{"compound": "oxygen-deficient ferroelectric o-phase Hf0.5Zr0.5O2 (Pca2_1), uncompensated, O-site vacancy fraction 3.12%", "system": "εxx = εyy = 0% referred to the polar phase's (111) plane, this phase's own lowest-energy orientation, one SQS realization, Hf16Zr16O62", "method": "r2SCAN meta-GGA", "remark": "not checked against measurements", "shortest pseudocubic lattice parameter [Å]": 5.057, "intermediate pseudo-cubic cell parameter [Å]": 5.059, "longest cell edge in the pseudocubic setting [Å]": 5.261}